| compound | symmetry | system | method | remark | result |
|---|---|---|---|---|---|
| zinc blende GeSi | - | H at an interstitial site adjacent to a missing Si atom, an ordered alloy, charge -1, spin 1, about C3v symmetry, nucleus: Si with 4 Ge at 2.40 Å, 2.4 Å from the atom with the most spin, mean of 3 alike | PBEsol on HSE06 geometries | - | local spin population from Voronoi analysis 0.028 electrons |
| 4H-CSi | - | N at an interstitial site adjacent to N at an interstitial site, 4H polytype, charge -1, spin 1/2, about C1 symmetry, nucleus: C with 4 Si at 1.83 to 1.96 Å, 2.3 Å from the atom with the most spin | r²SCAN on HSE06 geometries | this charge is never the stable one | local spin population from Voronoi analysis 0.120 electrons |
| monoclinic O2Zr | P21/c | Fe incorporated on the Zr sublattice, charge +2, spin 3, about C1 symmetry, nucleus: Zr with 7 O at 2.04 to 2.28 Å, 3.13 Å from the atom with the most spin | r²SCAN on HSE06 geometries | - | local spin population from Voronoi analysis 0.001 electrons |
| alpha-quartz O2Si | P3221 | Re incorporated on the Si sublattice, charge -1, spin 2, about C2 symmetry, nucleus: Re with 4 O at 1.95 to 1.98 Å, part of the defect and with the most spin | r²SCAN on HSE06 geometries | the ground state is unsure | local spin population from Voronoi analysis 3.108 electrons |
| GaN | - | Pt incorporated on the Ga sublattice, charge 0, spin 3/2, about C3v symmetry, nucleus: Ga with 4 N at 1.93 to 1.95 Å, 3.2 Å from the atom with the most spin, mean of 3 alike | hybrid DFT (HSE06) | - | local spin population from Voronoi analysis 0.007 electrons; local p-channel spin population (PAW-sphere projection) 0.002 electrons; Nd↑ − Nd↓ in the atom's PAW sphere 0.004 electrons |
| monoclinic HfO4Zr | Pc | O self-interstitial adjacent to the O self-interstitial, polar orthorhombic phase, Hf and Zr in alternate (001) planes, charge -1, spin 1/2, about C1 symmetry, nucleus: Hf with 8 O at 2.03 to 2.31 Å, 4.31 Å from the atom with the most spin | DD-PBE0 on HSE06 geometries | this charge is never the stable one | local spin population from Voronoi analysis 0.017 electrons |
| monoclinic HfO2 | - | As incorporated on the O sublattice, charge 0, spin 1/2, on the O site with 3 Hf at a mean 2.08 Å, about C1 symmetry, nucleus: Hf with 6 O at 2.02 to 2.24 Å and 1 As at 2.79 Å, 2.79 Å from the atom with the most spin | hybrid DFT (HSE06) | this charge is never the stable one | local spin population from Voronoi analysis 0.040 electrons; s contribution to the site's PAW-sphere spin magnetisation 0.001 electrons; local p-channel spin population (PAW-sphere projection) 0.001 electrons; Nd↑ − Nd↓ in the atom's PAW sphere 0.025 electrons |
| Si | - | C at an interstitial site adjacent to a substitutional S atom, charge +1, spin 1/2, about Cs symmetry, nucleus: Si with 4 Si at 2.35 to 2.36 Å, 3.37 Å from the atom with the most spin, mean of 2 alike | PBEsol on HSE06 geometries | another electronic state than HSE06's | local spin population from Voronoi analysis 0.014 electrons |